trigonal CaZnO2 (P3121) | MACE-MPA-0 (machine-learned potential) | Hill-averaged shear modulus GH: 22.16 GPa | VRH Young's modulus: 61.79 GPa | second-order elastic constant C11: 137.9 GPa | second-order elastic constant C12: 107.2 GPa | second-order elastic constant C13: 63.79 GPa | second-order elastic constant C33: 135.7 GPa